DFT results

rutile-type vanadium(II) fluoride, biaxial ε$_∥$ = +0.5%, (001) plane by MACE-MPA-0 (machine-learned potential) -> lowest Γ-point phonon frequency excluding acoustic modes (imaginary reported as negative) 72.21 cm-1
Hf1 Te4 W1, freestanding sheet, strained +1.5% along both in-plane axes by PBE -> lowest Γ-point phonon frequency excluding acoustic modes (imaginary reported as negative) 55.54 cm-1
ordered Ga$_{0.5}$Al$_{0.5}$Sb (R3m, no. 160), under +2.25% shear between [1$\bar{1}$00] and [11$\bar{2}$0] by PBEsol -> lowest Γ-point phonon frequency excluding acoustic modes (imaginary reported as negative) 43.31 cm-1
Ge1 Pd1 Y1 (F$\bar{4}$3m, no. 216) by PBE -> lowest Γ-point phonon frequency excluding acoustic modes (imaginary reported as negative) 113.0 cm-1
antifluorite magnesium stannide (Fm$\bar{3}$m, no. 225) by PBEsol -> lowest Γ-point phonon frequency excluding acoustic modes (imaginary reported as negative) 191.9 cm-1
Ag1 Ba2 Sb1 (Fm$\bar{3}$m, no. 225), biaxial ε$_∥$ = +3%, (001) plane by optB88-vdW -> lowest Γ-point phonon frequency excluding acoustic modes (imaginary reported as negative) 57.12 cm-1
O4 Ti1 V1 (Pc, no. 7) by PET-OMat-S (machine-learned potential) -> lowest Γ-point phonon frequency excluding acoustic modes (imaginary reported as negative) 40.92 cm-1
ordered ZnSe$_{0.5}$Te$_{0.5}$ (P3m1, no. 156) by Stillinger-Weber (force field) -> lowest Γ-point phonon frequency excluding acoustic modes (imaginary reported as negative) 76.24 cm-1